Simulation summary

GGA-PBEsol gives La on the Sr site (LaSr) in orthorhombic SrCuO₂ (substituted fraction x = 1/8) a substitution energy E_sub of -1.4 eV.
LDA predicts that In on the Y site (InY) (next to 2 B and 4 Se) in tetragonal Y₅BSe₄ in I4/m, No. 87 (substituted fraction x = 1/15) (remark: doubtful: it includes the strain energy of another functional's geometry) has a substitution energy E_sub of 3.8 eV.
optB88-vdW gives Sb substituting for Ge (site 1 of 5) in SnSi6C2Ge5 in P1 (1 in 10) (remark: doubtful: it includes the strain energy of another functional's geometry) a substitution energy E_sub of 1.0 eV.
r²SCAN+rVV10+SOC predicts that Bi on the Si site (BiSi) (next to 4 Si and 4 Zr) in monoclinic zirconium disilicide (ZrSi₂) in C2/c, No. 15 (substituted fraction x = 1/20) (remark: doubtful: it includes the strain energy of another functional's geometry) has a substitution energy E_sub of 1.8 eV.
r²SCAN gives Pb on the Sr site (PbSr) in monoclinic Sr₂AuBiO₆ in C2/m, No. 12 (substituted fraction x = 1/10) a substitution energy E_sub of 4.3 eV.
PET-OMat-S (machine-learned potential) predicts that Fe on the Cu site (FeCu) in hexagonal TiCu₂Al in P6₃/mmc, No. 194 (substituted fraction x = 1/16) has a substitution energy E_sub of -0.1 eV.
HSE gives Ga on the Cd site (GaCd) in orthorhombic Ba₂CdSe₃ in Pnma, No. 62 (substituted fraction x = 1/8) (remark: doubtful: it includes the strain energy of another functional's geometry) a substitution energy E_sub of 1.0 eV.
GGA-PBEsol gives S substituting for Se (next to 2 Cd and 2 Mg) in MgCd2SeTe2 in P1 (1 in 6) a substitution energy E_sub of -0.2 eV.
r²SCAN+rVV10 gives Br on the Se site (BrSe) in trigonal Zr₃S₄Se₂ in P3̄m1, No. 164 (substituted fraction x = 1/14) a substitution energy E_sub of -0.4 eV.
vdW-DF-cx predicts that Au substituting for Cu in CuAsO4 in I-4 (1 in 4) (remark: doubtful: it includes the strain energy of another functional's geometry) has a substitution energy E_sub of 0.7 eV.
r²SCAN+D3(BJ)-ATM gives Be on the Sn site (BeSn) in ilmenite cadmium metastannate (substituted fraction x = 1/8) a substitution energy E_sub of 3.5 eV.
SevenNet-0 (machine-learned potential) predicts that Li substituting for Na in NaLaTl2I6 in R3 (1 in 4) has a substitution energy E_sub of 0.3 eV.